DFT results

HSE06 hybrid DFT predicts that Cl on O's site next to Mg on Al's site in α-Al2O3 (R-3c) (charge +1, spin 1/2, about C1 symmetry, nucleus: O with 3 Al at 1.86 to 2.02 Å, with the most spin) (remark: this charge is never the stable one) has a ¹⁷O hyperfine coupling (A_xx + A_yy + A_zz)/3 of -51.3 MHz, a ¹⁷O anisotropic hfi parameter (A∥ − a)/2 of -106 MHz, an electric quadrupole interaction constant eQV_zz/h of O-17 of -10.8 MHz, a nuclear quadrupole coupling asymmetry η of 0.27, a net unpaired spin inside the atomic Voronoi polyhedron of 0.669 electrons and a s-projected spin magnetization within the atom's PAW sphere of 0.011 electrons.